Simulation summary

r2SCAN+rVV10 run on HfSe2/GaS van der Waals heterostructure finished: Eb = 13.1 meV Å⁻², interlayer spacing = 3.49 Å, dipole-induced potential step at the interface = 0.0627 eV
r2SCAN+rVV10 run on MoSeTe/WSeS van der Waals heterostructure finished: Eb = 17.7 meV Å⁻², interlayer spacing = 3.66 Å, dipole-induced potential step at the interface = -0.107 eV
r2SCAN+rVV10 run on tetragonal Ba4As2O (001)/orthorhombic Sr3P4 (110) interface finished: work of separation = 0.749 J/m^2, minimum interfacial distance = 2.39 Å, interfacial dipole shift = -1.14 eV
r2SCAN with HSE06 band edges run on La5Si3 on Si(111) finished: n-type Schottky barrier = 0.409 eV, p-type Schottky barrier = 0.710 eV
r2SCAN run on tetragonal WNi3 (No. 139) finished: crystal density = 12.89 g/cc, cohesive energy (E_coh) = 5.52 eV atom⁻¹, DOS(EF) = 0.68 per eV per atom
r2SCAN+rVV10 run on Ti (0001) coating on AlF3 (01−12) (remark: this method failed a lab check: a work of adhesion's change between two substrates) finished: work of separation = 1.39 J/m^2, work of adhesion (limited to the metal's work of cohesion) = 1.39 J/m^2, contact angle (CA) = 115 deg
r2SCAN+rVV10 with HSE06 band edges run on Cu(111) on Na2O(110) (antifluorite structure) finished: n-type Schottky barrier = 1.02 eV
r2SCAN+rVV10 with HSE06 band edges run on rhombohedral RbLaO2 (0001)/hexagonal K3Bi (10-10) heterostructure finished: Ev(film) - Ev(substrate) = -1.38 eV, Ec(film) - Ec(substrate) = 3.20 eV